Computed values

Task: estimate the r2SCAN result for Ga2 N3 P3 Sb4 [P3m1, trigonal].
Answer: density 5.087 g/cm³, mean distance to the nearest neighbour 2.304 Å, lattice constant a 3.653 Å, lattice constant c 21.51 Å and mean distance from the Sb site to its first shell of neighbours 2.501 Å

Task: estimate the evGW0@r2SCAN result for Cu1 F6 Rb1 [R-3, rhombohedral] (at the lattice parameters of RbAuF6).
Answer: theoretical smallest direct gap 5.222 eV

Q: What does mBEEF give for PbS (lead sulfide) [Cmcm, orthorhombic]?
A: The onset of strong absorption (10 per μm) is 2.053 eV, the reflectance at 589 nm is 41.57 %, the refractive index at 589 nm is 4.556, the refractive index at 193 nm is 1.096 and the extinction coefficient at 193 nm is 1.912.
In experiments on PbS (Fm-3m), the refractive index is 3.91 (average index, visible light).

Q: What does r2SCAN+D3(BJ) give for TaS2 [R-3m] (at 6 GPa)?
A: The density of states within about 0.2 eV of the Fermi level is 0.453 states/eV per atom and the mean Fermi velocity is 5.815 10⁵ m/s.

Task: estimate the TASK result for ErSb2O4Cl [P4/mmm].
Answer: largest spin moment on one atom 2.852 μB

Task: estimate the HSE06 result for O7 Pb1 Si2 Zr1 [C2, monoclinic].
Answer: volume 13.1 Å³/atom

Q: What does r2SCAN give for Cl2 Cr1 F4 La1 [I4/mmm, tetragonal] (opposite spins on successive (110) layers)?
A: The net magnetic moment is 0.00 μB/atom.

Q: What does PET-MAD-S 1.6 (machine-learned potential) give for Zn4P2ClI [R-3m]?
A: The formation energy is -0.34 eV/atom.

Task: estimate the GAM result for Nb4 W1 [C2/m, monoclinic] (at the lattice parameters of WMo4).
Answer: theoretical band gap 0.00 eV

Task: estimate the PBEsol result for Ir7 Ti1 [Fm-3m, cubic].
Answer: Poisson's ratio (Hill average) 0.244, longitudinal speed of sound in a polycrystal 5.625 km/s, transverse speed of sound in a polycrystal 3.272 km/s and elastic Debye temperature 447.9 K

Q: What does HSE06 give for Hf3 N2 Ta2 Zr3 [Fmmm, orthorhombic]?
A: The formation energy is -0.72 eV/atom.

Task: estimate the r2SCAN+rVV10 result for Hf1 Mo1 S6 Sn1 [P3m1, trigonal] (at 4 gigapascals).
Answer: volume 19.4 Å³/atom

Task: estimate the rVV10 result for C2H8MgN2O4S2 [P21/c, monoclinic] (at 4 gigapascals).
Answer: mean electron effective mass 0.84 m_e

Q: What does PBEsol give for MoWCr10 [P-1]?
A: The formation energy is 0.06 eV/atom.

Q: What does PBEsol give for Fe1 Hf3 Ru2 [P4/mmm, tetragonal] (at 12 gigapascals)?
A: The net magnetic moment is 0.03 μB/atom.

Task: estimate the HSE06@PBE result for Al6 As1 P5 [Cm, monoclinic] (ε = +2% along [001], all other strain components zero).
Answer: theoretical smallest direct gap 2.500 eV

Task: estimate the r2SCAN result for RuCu3Ti5 [I-4m2].
Answer: density 5.835 g/cm³, mean distance to the nearest neighbour 2.427 Å, lattice constant a 4.178 Å, lattice constant c 17.32 Å and mean distance from the Ti site to its first shell of neighbours 2.782 Å

Task: estimate the PBEsol result for Cu1 Ga1 O6 Si2 [R3, rhombohedral] (+1% equibiaxial strain in (0001)) (remark: doubtful: the gap is so narrow that the bands may be inverted).
Answer: mean electron effective mass 0.36 m_e

Task: estimate the r2SCAN result for As2 Ga1 In4 P3 [Imm2, orthorhombic].
Answer: median energy of the optical transitions 4.218 eV

Task: estimate the HSE06 result for ordered Ge0.4Si0.6 [Imma, orthorhombic] (-2% equibiaxial strain in (010)).
Answer: theoretical band gap 0.67 eV

Q: What does PET-OMat-S (machine-learned potential) give for Ba2SrI6 [P-62m] (-0.8% uniaxial strain along [11-20])?
A: The volume is 41.6 Å³/atom.

Task: estimate the r2SCAN result for Al1 Cu4 In1 Sc6 [Fmmm, orthorhombic].
Answer: lattice constant a 6.571 Å, lattice constant b 6.574 Å, lattice constant c 20.41 Å, density 5.015 g/cm³ and mean distance to the nearest neighbour 2.836 Å

Q: What does PBEsol give for Ag1 Co1 Sn2 [P-3m1, trigonal]?
A: The volume is 19.1 Å³/atom.

Q: What does PET-OMat-S (machine-learned potential) give for Mg1 Se2 Te4 Zn5 [P3m1, trigonal] (-2.4% equibiaxial strain in (0001))?
A: The volume is 27.4 Å³/atom.